Calculated properties

Rb3GdBr6 (space group C2) | r²SCAN+rVV10 | E_f -2.02 eV per atom
niobium triselenide (space group Cmcm) | rev-vdW-DF2 | E_f -0.66 eV per atom
TbAgAs2 (space group Pnma) | r²SCAN+rVV10 | E_f -0.91 eV per atom
Cs2Cu2TiSe4 (space group P42/mcm) | r²SCAN+rVV10 | E_f -1.15 eV per atom